First-principles data

## amorphous SiO2 with 4.1 OH per nm², reaction O-H* + Mo(cht)(CO)3 → O-Mo(CO)3(cht·H)* (Mo(cht)(CO)3 = tricarbonyl(cycloheptatriene)molybdenum) at a full inhibitor layer of trimethoxy(propyl)silane (bound by Si(nPr)(OMe)3 + H* → SiC5H13O2* + CH4O; 2.8 per nm²), less one molecule per cell,, 1.45 nm² cell, gas at 10 Pa
transition-state theory on ωB97M-V//r²SCAN+rVV10 results
remark: not checked against measurements; an unconfirmed saddle; one patch of a glass that a learned potential made; the slab has a lower form; with estimated vibrations
log10 of the rate constant from the adsorbed state in s⁻¹ at 250 °C: -0.9